According to r2SCAN, FeSi-type CoSi (remark: not checked against measurements) has a G/A (ballistic) across (001) of 0.0653 ×10¹⁵ S/m², a G/A (ballistic) across (110) of 0.0657 ×10¹⁵ S/m², a G/A (ballistic) across (111) of 0.0671 ×10¹⁵ S/m² and a ⟨G/A⟩ in the ballistic limit, averaged over all plane normals of 0.0659 ×10¹⁵ S/m². At the HSE06 level, rock-salt NbC (space group Fm3̄m, no. 225) (remark: not checked against measurements) shows a G/A (ballistic) across (001) of 0.915 ×10¹⁵ S/m², a G/A (ballistic) across (110) of 1.05 ×10¹⁵ S/m², a G/A (ballistic) across (111) of 1.10 ×10¹⁵ S/m² and a ⟨G/A⟩ in the ballistic limit, averaged over all plane normals of 1.04 ×10¹⁵ S/m². At the LAK level, ZrIrSn (space group P-62c) (r2SCAN structure) shows a G/A (ballistic) across (0001) of 0.304 ×10¹⁵ S/m², a G/A (ballistic) across (101̄0) of 0.127 ×10¹⁵ S/m², a G/A (ballistic) across (112̄0) of 0.128 ×10¹⁵ S/m² and a G/A (ballistic) across (101̄1) of 0.211 ×10¹⁵ S/m². At the r²SCAN + spin-orbit coupling level, hexagonal Zr₅Sn₃C (space group P6₃/mcm, no. 193) (r2SCAN lattice parameters and atomic positions) shows a G/A (ballistic) across (0001) of 0.455 ×10¹⁵ S/m², a G/A (ballistic) across (101̄0) of 0.255 ×10¹⁵ S/m², a G/A (ballistic) across (112̄0) of 0.259 ×10¹⁵ S/m² and a G/A (ballistic) across (101̄1) of 0.406 ×10¹⁵ S/m². According to RPBE, cubic Au₂TiAl (space group Fm3̄m, no. 225) (remark: not checked against measurements; the lattice has imaginary phonons at 295 K in one or more functionals) has a G/A (ballistic) across (001) of 0.542 ×10¹⁵ S/m², a G/A (ballistic) across (110) of 0.560 ×10¹⁵ S/m², a G/A (ballistic) across (111) of 0.594 ×10¹⁵ S/m² and a ⟨G/A⟩ in the ballistic limit, averaged over all plane normals of 0.567 ×10¹⁵ S/m². At the r²SCAN + spin-orbit coupling level, Nb₂CS MAX phase (r2SCAN lattice parameters and atomic positions) shows a G/A (ballistic) across (0001) of 0.336 ×10¹⁵ S/m², a G/A (ballistic) across (101̄0) of 0.741 ×10¹⁵ S/m², a G/A (ballistic) across (112̄0) of 0.731 ×10¹⁵ S/m² and a G/A (ballistic) across (101̄1) of 0.729 ×10¹⁵ S/m². According to LAK, orthorhombic BaRu₃Sn₆ (space group Cmcm, no. 63) (DFT-r2SCAN optimised structure, c0 < a0 < b0) has a G/A (ballistic) across (001) of 0.301 ×10¹⁵ S/m², a G/A (ballistic) across (100) of 0.189 ×10¹⁵ S/m², a G/A (ballistic) across (010) of 0.0542 ×10¹⁵ S/m², a G/A (ballistic) across (110) of 0.182 ×10¹⁵ S/m², a G/A (ballistic) across (101) of 0.285 ×10¹⁵ S/m² and a G/A (ballistic) across (011) of 0.296 ×10¹⁵ S/m². According to HSE06, rock-salt TiN (space group Fm-3m) (remark: not checked against measurements) has a G/A (ballistic) across (001) of 1.14 ×10¹⁵ S/m², a G/A (ballistic) across (110) of 1.27 ×10¹⁵ S/m², a G/A (ballistic) across (111) of 1.33 ×10¹⁵ S/m² and a ⟨G/A⟩ in the ballistic limit, averaged over all plane normals of 1.26 ×10¹⁵ S/m². At the HSE06 level, cubic Mg₄Ir₇As₆ (space group Im3̄m, no. 229) (r2SCAN lattice parameters and atomic positions) shows a G/A (ballistic) across (001) of 0.234 ×10¹⁵ S/m², a G/A (ballistic) across (110) of 0.260 ×10¹⁵ S/m² and a G/A (ballistic) across (111) of 0.276 ×10¹⁵ S/m². At the HSE06 level, cubic LiPt₇ (space group Fm3̄m, no. 225) (r2SCAN lattice parameters and atomic positions) shows a G/A (ballistic) across (001) of 1.24 ×10¹⁵ S/m², a G/A (ballistic) across (110) of 1.24 ×10¹⁵ S/m² and a G/A (ballistic) across (111) of 1.17 ×10¹⁵ S/m². According to LAK, NiAs-type PtBi (space group P6₃/mmc, no. 194) (remark: not checked against measurements) has a G/A (ballistic) across (0001) of 0.695 ×10¹⁵ S/m², a G/A (ballistic) across (101̄0) of 0.792 ×10¹⁵ S/m², a G/A (ballistic) across (112̄0) of 0.806 ×10¹⁵ S/m², a G/A (ballistic) across (101̄1) of 0.756 ×10¹⁵ S/m² and a ⟨G/A⟩ in the ballistic limit, averaged over all plane normals of 0.751 ×10¹⁵ S/m². According to TASK, tetragonal ZrNi₂Si₂ (space group I4/mmm, no. 139) (remark: not checked against measurements) has a G/A (ballistic) across (001) of 0.907 ×10¹⁵ S/m², a G/A (ballistic) across (100) of 0.691 ×10¹⁵ S/m², a G/A (ballistic) across (110) of 0.662 ×10¹⁵ S/m², a G/A (ballistic) across (101) of 0.741 ×10¹⁵ S/m², a G/A (ballistic) across (111) of 0.675 ×10¹⁵ S/m² and a ⟨G/A⟩ in the ballistic limit, averaged over all plane normals of 0.770 ×10¹⁵ S/m². According to LAK, orthorhombic Ca₃Rh₈B₆ (space group Fmmm, no. 69) (r2SCAN-relaxed structure, a < b < c) has a G/A (ballistic) across (111) of 0.344 ×10¹⁵ S/m². At the r2SCAN level, LaPtGa (space group Pnma) (r2SCAN structure, axes b < a < c) shows a G/A (ballistic) across (001) of 0.294 ×10¹⁵ S/m², a G/A (ballistic) across (100) of 0.312 ×10¹⁵ S/m², a G/A (ballistic) across (010) of 0.344 ×10¹⁵ S/m², a G/A (ballistic) across (110) of 0.353 ×10¹⁵ S/m², a G/A (ballistic) across (101) of 0.307 ×10¹⁵ S/m² and a G/A (ballistic) across (011) of 0.340 ×10¹⁵ S/m². At the HSE06 level, orthorhombic Ni₂GeP (space group Pbcm, no. 57) (r2SCAN-relaxed structure, c < b < a) shows a G/A (ballistic) across (001) of 0.782 ×10¹⁵ S/m², a G/A (ballistic) across (100) of 0.611 ×10¹⁵ S/m², a G/A (ballistic) across (010) of 0.766 ×10¹⁵ S/m², a G/A (ballistic) across (110) of 0.709 ×10¹⁵ S/m², a G/A (ballistic) across (101) of 0.699 ×10¹⁵ S/m² and a G/A (ballistic) across (011) of 0.721 ×10¹⁵ S/m². At the PBEsol level, orthorhombic Ca₂InN (space group Cmcm, no. 63) (structure optimized with r2SCAN, axes chosen so that b > c > a) shows a G/A (ballistic) across (111) of 0.327 ×10¹⁵ S/m². At the r2SCAN level, LiNi2Sn (space group Fm-3m) (r2SCAN structure) (remark: the lattice has imaginary phonons at 295 K in one or more functionals) shows a G/A (ballistic) across (001) of 1.00 ×10¹⁵ S/m², a G/A (ballistic) across (110) of 1.02 ×10¹⁵ S/m² and a G/A (ballistic) across (111) of 1.05 ×10¹⁵ S/m². At the r2SCAN level, T2-phase Ta₅GeB₂ (r2SCAN lattice parameters and atomic positions) shows a G/A (ballistic) across (001) of 0.360 ×10¹⁵ S/m², a G/A (ballistic) across (100) of 0.407 ×10¹⁵ S/m², a G/A (ballistic) across (110) of 0.399 ×10¹⁵ S/m², a G/A (ballistic) across (101) of 0.396 ×10¹⁵ S/m² and a G/A (ballistic) across (111) of 0.396 ×10¹⁵ S/m². According to LAK, LaTe3 (space group Cmcm) (r2SCAN structure, axes a < c < b) (remark: without dispersion, so weakly bound layers or chains may lie too far apart) has a G/A (ballistic) across (111) of 0.381 ×10¹⁵ S/m². According to PBEsol, cubic SrBi₃ (space group Pm3̄m, no. 221) (r2SCAN lattice parameters and atomic positions) (remark: without dispersion, so weakly bound layers or chains may lie too far apart) has a G/A (ballistic) across (001) of 0.566 ×10¹⁵ S/m², a G/A (ballistic) across (110) of 0.562 ×10¹⁵ S/m² and a G/A (ballistic) across (111) of 0.576 ×10¹⁵ S/m². At the r²SCAN + spin-orbit coupling level, cubic PdBe₅ (space group F4̄3m, no. 216) (r2SCAN lattice parameters and atomic positions) shows a G/A (ballistic) across (001) of 0.311 ×10¹⁵ S/m², a G/A (ballistic) across (110) of 0.301 ×10¹⁵ S/m² and a G/A (ballistic) across (111) of 0.300 ×10¹⁵ S/m². According to HSE06, orthorhombic LaNiC₂ (space group Amm2, no. 38) (r2SCAN-relaxed structure, a < b < c) has a G/A (ballistic) across (001) of 0.270 ×10¹⁵ S/m², a G/A (ballistic) across (100) of 0.547 ×10¹⁵ S/m², a G/A (ballistic) across (010) of 0.385 ×10¹⁵ S/m², a G/A (ballistic) across (110) of 0.481 ×10¹⁵ S/m², a G/A (ballistic) across (101) of 0.489 ×10¹⁵ S/m² and a G/A (ballistic) across (011) of 0.343 ×10¹⁵ S/m². According to r2SCAN, D022 Al₃Ti (space group I4/mmm, no. 139) (r2SCAN lattice parameters and atomic positions) has a G/A (ballistic) across (001) of 0.498 ×10¹⁵ S/m², a G/A (ballistic) across (100) of 0.550 ×10¹⁵ S/m², a G/A (ballistic) across (110) of 0.494 ×10¹⁵ S/m², a G/A (ballistic) across (101) of 0.545 ×10¹⁵ S/m² and a G/A (ballistic) across (111) of 0.504 ×10¹⁵ S/m². At the r²SCAN + spin-orbit coupling level, tetragonal Zr₂Ni₂Sn (space group P4₂/mnm, no. 136) (r2SCAN lattice parameters and atomic positions) shows a G/A (ballistic) across (001) of 0.357 ×10¹⁵ S/m², a G/A (ballistic) across (100) of 0.254 ×10¹⁵ S/m², a G/A (ballistic) across (110) of 0.245 ×10¹⁵ S/m², a G/A (ballistic) across (101) of 0.316 ×10¹⁵ S/m² and a G/A (ballistic) across (111) of 0.301 ×10¹⁵ S/m².